[r2SCAN] CaZn5 in P6/mmm: enthalpy of formation = -0.3 eV/atom [experiment: formation enthalpy = -138.1 kJ/mol (ξ)]
[r2SCAN] LuHfReNi in F-43m: density ρ = 14.30 g cm⁻³, cohesive energy = 5.97 eV/atom, electronic density of states at the Fermi level N(EF) = 0.30 per eV per atom
[r²SCAN+rVV10] BaNiSb in P63/mmc: enthalpy of formation = -0.7 eV/atom
[PBE] TlAuSe in Cmcm: volume = 31 Å3/atom
[r²SCAN+U] tusionite (MnSn(BO3)2): density ρ = 4.77 g cm⁻³, energy above the lowest-energy combination of other phases = -31 meV/atom [experiment: density = 4.78 g/cm³ (tusionite, dolomite type, calculated from cell, X-ray)]
[r²SCAN+D4] As5N2S8Cl5 in P1: volume = 26 Å3/atom
[r2SCAN] CoMnS2 in P63mc: volume = 20 Å3/atom
[r2SCAN] Co21B6Sb2 in Fm-3m (remark: the magnetic order is undecided): maximum local magnetic moment = 2.11 μB, net magnetization = 1.00 T, unsigned degree of spin polarisation at EF = 40 %